Computed values

r2SCAN meta-GGA run on Pd4SnTe [No. 63], 119Sn Mössbauer spectrum finished: isomer shift at Sn nuclei (CaSnO3 or SnO2 standard) = 1.64 mm/s, quadrupole splitting (QS) at the Sn site = -0.47 mm/s, electric field gradient Vzz at Sn = 5.68 ×10²¹ V/m², electric field gradient asymmetry η at the tin nucleus = 0.10
r2SCAN meta-GGA run on Bi2MgSnO6 [P21/c], 119Sn Mössbauer spectrum finished: isomer shift at Sn nuclei (CaSnO3 or SnO2 standard) = 0.15 mm/s, quadrupole splitting (QS) at the Sn site = -0.14 mm/s, electric field gradient Vzz at Sn = 1.56 ×10²¹ V/m², electric field gradient asymmetry η at the tin nucleus = 0.86
r2SCAN+rVV10 run on C14H22N2Sn [Cmcm], 119Sn Mössbauer spectrum finished: isomer shift at Sn nuclei (CaSnO3 or SnO2 standard) = 2.91 mm/s, quadrupole splitting (QS) at the Sn site = 3.27 mm/s, electric field gradient Vzz at Sn = -38.0 ×10²¹ V/m², electric field gradient asymmetry η at the tin nucleus = 0.48
r2SCAN meta-GGA run on Cu2InSn2 [No. 15], 119Sn Mössbauer spectrum finished: isomer shift at Sn nuclei (CaSnO3 or SnO2 standard) = 2.30 mm/s, quadrupole splitting (QS) at the Sn site = -1.50 mm/s, electric field gradient Vzz at Sn = 17.9 ×10²¹ V/m², electric field gradient asymmetry η at the tin nucleus = 0.27
r2SCAN+rVV10 run on Na3Tl3SnCl8 [No. 166], 119Sn Mössbauer spectrum finished: isomer shift at Sn nuclei (CaSnO3 or SnO2 standard) = 4.39 mm/s, quadrupole splitting (QS) at the Sn site = -0.08 mm/s, electric field gradient Vzz at Sn = 1.01 ×10²¹ V/m², electric field gradient asymmetry η at the tin nucleus = 0.00
r2SCAN meta-GGA run on half-Heusler YAuSn, 119Sn Mössbauer spectrum finished: isomer shift at Sn nuclei (CaSnO3 or SnO2 standard) = 1.74 mm/s, quadrupole splitting (QS) at the Sn site = 0.00 mm/s
r2SCAN+rVV10 run on SnBi2Se [No. 11], 119Sn Mössbauer spectrum finished: isomer shift at Sn nuclei (CaSnO3 or SnO2 standard) = 3.38 mm/s, quadrupole splitting (QS) at the Sn site = 1.19 mm/s, electric field gradient Vzz at Sn = -14.3 ×10²¹ V/m², electric field gradient asymmetry η at the tin nucleus = 0.04
r2SCAN meta-GGA run on ZnGaSn [No. 107], 119Sn Mössbauer spectrum finished: isomer shift at Sn nuclei (CaSnO3 or SnO2 standard) = 2.75 mm/s, quadrupole splitting (QS) at the Sn site = -0.14 mm/s, electric field gradient Vzz at Sn = 1.75 ×10²¹ V/m², electric field gradient asymmetry η at the tin nucleus = 0.00
r2SCAN+rVV10 run on Sn2Ge4Te7 [No. 166], 119Sn Mössbauer spectrum finished: isomer shift at Sn nuclei (CaSnO3 or SnO2 standard) = 2.88 mm/s
r2SCAN meta-GGA run on Sc6GaSn2 [No. 189], 119Sn Mössbauer spectrum finished: isomer shift at Sn nuclei (CaSnO3 or SnO2 standard) = 1.75 mm/s, quadrupole splitting (QS) at the Sn site = -0.57 mm/s, electric field gradient Vzz at Sn = 6.85 ×10²¹ V/m², electric field gradient asymmetry η at the tin nucleus = 0.00
r2SCAN meta-GGA run on AgSnIrS3 [Cmcm], 119Sn Mössbauer spectrum finished: isomer shift at Sn nuclei (CaSnO3 or SnO2 standard) = 2.20 mm/s, quadrupole splitting (QS) at the Sn site = 1.71 mm/s, electric field gradient Vzz at Sn = -20.5 ×10²¹ V/m², electric field gradient asymmetry η at the tin nucleus = 0.17
r2SCAN+rVV10 run on Tb2SnI2 [No. 166], 119Sn Mössbauer spectrum finished: isomer shift at Sn nuclei (CaSnO3 or SnO2 standard) = 1.86 mm/s, quadrupole splitting (QS) at the Sn site = 0.06 mm/s, electric field gradient Vzz at Sn = -0.71 ×10²¹ V/m², electric field gradient asymmetry η at the tin nucleus = 0.00
r2SCAN meta-GGA run on Ba3Pd7Sn2 [R-3m], 119Sn Mössbauer spectrum finished: isomer shift at Sn nuclei (CaSnO3 or SnO2 standard) = 1.81 mm/s, quadrupole splitting (QS) at the Sn site = 1.00 mm/s, electric field gradient Vzz at Sn = -12.1 ×10²¹ V/m², electric field gradient asymmetry η at the tin nucleus = 0.00
r2SCAN meta-GGA run on Rh4Zn2InSn [No. 123], 119Sn Mössbauer spectrum finished: isomer shift at Sn nuclei (CaSnO3 or SnO2 standard) = 1.25 mm/s, quadrupole splitting (QS) at the Sn site = -0.04 mm/s, electric field gradient Vzz at Sn = 0.42 ×10²¹ V/m², electric field gradient asymmetry η at the tin nucleus = 0.00
r2SCAN meta-GGA run on Sc3Co2NiSn3 [No. 189], 119Sn Mössbauer spectrum finished: isomer shift at Sn nuclei (CaSnO3 or SnO2 standard) = 1.65 mm/s, quadrupole splitting (QS) at the Sn site = -1.21 mm/s, electric field gradient Vzz at Sn = 13.2 ×10²¹ V/m², electric field gradient asymmetry η at the tin nucleus = 0.81
r2SCAN+rVV10 run on K3Na3SnI8 [No. 166], 119Sn Mössbauer spectrum finished: isomer shift at Sn nuclei (CaSnO3 or SnO2 standard) = 4.07 mm/s, quadrupole splitting (QS) at the Sn site = -0.04 mm/s, electric field gradient Vzz at Sn = 0.46 ×10²¹ V/m², electric field gradient asymmetry η at the tin nucleus = 0.00
r2SCAN meta-GGA run on Ba3Ga2SnO8 [No. 164], 119Sn Mössbauer spectrum finished: isomer shift at Sn nuclei (CaSnO3 or SnO2 standard) = 0.03 mm/s, quadrupole splitting (QS) at the Sn site = 0.10 mm/s, electric field gradient Vzz at Sn = -1.15 ×10²¹ V/m², electric field gradient asymmetry η at the tin nucleus = 0.00
r2SCAN meta-GGA run on Ag6Ga2Sn [C2/c], 119Sn Mössbauer spectrum finished: isomer shift at Sn nuclei (CaSnO3 or SnO2 standard) = 2.31 mm/s, quadrupole splitting (QS) at the Sn site = 0.88 mm/s, electric field gradient Vzz at Sn = -9.48 ×10²¹ V/m², electric field gradient asymmetry η at the tin nucleus = 0.87
r2SCAN meta-GGA run on Ca8Sn2Bi [No. 12], 119Sn Mössbauer spectrum finished: isomer shift at Sn nuclei (CaSnO3 or SnO2 standard) = 1.84 mm/s, quadrupole splitting (QS) at the Sn site = -0.55 mm/s, electric field gradient Vzz at Sn = 6.45 ×10²¹ V/m², electric field gradient asymmetry η at the tin nucleus = 0.39
r2SCAN meta-GGA run on MgGaSn2 [No. 123], 119Sn Mössbauer spectrum finished: isomer shift at Sn nuclei (CaSnO3 or SnO2 standard) = 2.62 mm/s, quadrupole splitting (QS) at the Sn site = 0.52 mm/s, electric field gradient Vzz at Sn = -6.27 ×10²¹ V/m², electric field gradient asymmetry η at the tin nucleus = 0.00
r2SCAN+rVV10 run on Sr3SnN [Cmmm], 119Sn Mössbauer spectrum finished: isomer shift at Sn nuclei (CaSnO3 or SnO2 standard) = 1.88 mm/s, quadrupole splitting (QS) at the Sn site = -2.10 mm/s, electric field gradient Vzz at Sn = 24.5 ×10²¹ V/m², electric field gradient asymmetry η at the tin nucleus = 0.44
r2SCAN meta-GGA run on Ca2Rh4SnGe3 [No. 115], 119Sn Mössbauer spectrum finished: isomer shift at Sn nuclei (CaSnO3 or SnO2 standard) = 1.66 mm/s, quadrupole splitting (QS) at the Sn site = 1.08 mm/s, electric field gradient Vzz at Sn = -13.0 ×10²¹ V/m², electric field gradient asymmetry η at the tin nucleus = 0.00
r2SCAN meta-GGA run on Sc5Rh6Sn [Cmmm], 119Sn Mössbauer spectrum finished: isomer shift at Sn nuclei (CaSnO3 or SnO2 standard) = 1.33 mm/s, quadrupole splitting (QS) at the Sn site = -0.11 mm/s, electric field gradient Vzz at Sn = 1.29 ×10²¹ V/m², electric field gradient asymmetry η at the tin nucleus = 0.65
r2SCAN meta-GGA run on SrPt2SnSb [No. 11], 119Sn Mössbauer spectrum finished: isomer shift at Sn nuclei (CaSnO3 or SnO2 standard) = 1.69 mm/s, quadrupole splitting (QS) at the Sn site = 0.82 mm/s, electric field gradient Vzz at Sn = -9.85 ×10²¹ V/m², electric field gradient asymmetry η at the tin nucleus = 0.18